Computed values

Q: What does r²SCAN give for Ca2Ag2Ga in C2/m, monoclinic?
A: The width of the energy range where the principal components of Re ε differ in sign is 0.00 eV and the mean interband ε″ (800–2500 nm) is 38.

Task: estimate the r²SCAN result for Mg3MnPt4 in Pmma, orthorhombic.
Answer: net magnetic moment μ 0.0 Bohr magnetons per atom

Q: What does r²SCAN give for MgTaPd2 in P4/mmm, tetragonal?
A: The D(EF) is 0.49 per eV per atom.

Task: estimate the r²SCAN result for RbK4Pu3O12 in Im-3m, cubic.
Answer: electron effective mass m* 2.00 m₀

Task: estimate the r²SCAN result for La5FeZn2 in Pbam.
Answer: mean Bader charge on lanthanum atoms 0.87 e, mean Bader charge on iron atoms -1.61 e and mean Bader charge on zinc atoms -1.37 e

Q: What does r2SCAN+rVV10 give for BiTe2 in C2/m, monoclinic?
A: The elastic stiffness C46 is -4.7 GPa.

Task: estimate the r²SCAN result for LaSc3Ni8 in P3m1.
Answer: absorptive part of the interband relative permittivity at 0.5 eV 93, absorptive part of the interband relative permittivity at 0.75 eV 64, absorptive part of the interband relative permittivity at 1 eV 48, absorptive part of the interband relative permittivity at 1.25 eV 41, absorptive part of the interband relative permittivity at 1.5 eV 34 and absorptive part of the interband relative permittivity at 2 eV 25

Task: estimate the r²SCAN result for Nb2Mo3 in P4/mmm, tetragonal.
Answer: orbital-resolved DOS at EF for Nb 4d (eV⁻¹ per Nb atom) 0.40 and orbital-resolved DOS at EF for Mo 4d (eV⁻¹ per Mo atom) 0.52

Q: What does r2SCAN+rVV10 give for La8GaSb5 in I-4, tetragonal?
A: The heat of formation is -1.2 eV/atom.

Task: estimate the r²SCAN result for Ta2Ga3Al4 in C2/m.
Answer: Vzz(Ta) -16.8 ×10²¹ V/m², η of the EFG at Ta 0.40, magnitude of the Ta quadrupole coupling constant 1289 MHz and highest nuclear quadrupole resonance frequency of tantalum 272 MHz

Task: estimate the r²SCAN result for Sr3IrIn in Pmmn, orthorhombic.
Answer: D(EF) 0.76 per eV per atom

Task: estimate the r²SCAN result for FeNi in Cm.
Answer: D(EF) 0.73 per eV per atom

Task: estimate the r2SCAN+rVV10 result for ordered LaBr2.5Cl0.5 in Pm, monoclinic.
Answer: Vzz(Cl) -4.92 ×10²¹ V/m², η of the EFG at Cl 0.35, magnitude of the Cl quadrupole coupling constant 9.71 MHz and highest nuclear quadrupole resonance frequency of chlorine 4.96 MHz

Task: estimate the r²SCAN result for YIrCuGe2 in I-4m2, tetragonal.
Answer: average atomic basin volume of yttrium from Bader analysis 15.5 Å^3, average atomic basin volume of iridium from Bader analysis 22.3 Å^3, average atomic basin volume of copper from Bader analysis 13.2 Å^3 and average atomic basin volume of germanium from Bader analysis 17.7 Å^3

Task: estimate the r2SCAN+U+rVV10 result for FeBAs2O6 in C2/c, monoclinic.
Answer: mean atomic volume 13 Å3/atom

Q: What does r²SCAN give for Nb6SnBi in Pm-3?
A: The CIELAB lightness is 80, the CIELAB a* is -1, the CIELAB yellow-blue coordinate b* is 1 and the metric chroma C*ab is 1.